- LiBa4CuO4(CO3)2 (I-42m): r²SCAN Vzz(C) 3.00 ×10²¹ V/m², EFG asymmetry parameter η at the C site 0.14
- orthorhombic SrPt5Ga2 (Immm): r²SCAN Vzz(Sr) 2.84 ×10²¹ V/m², EFG asymmetry parameter η at the Sr site 0.32, absolute value of the nuclear quadrupole coupling constant of strontium 20.9 MHz, highest Sr NQR frequency 3.46 MHz, Vzz(Ga) 6.31 ×10²¹ V/m², EFG asymmetry parameter η at the Ga site 0.98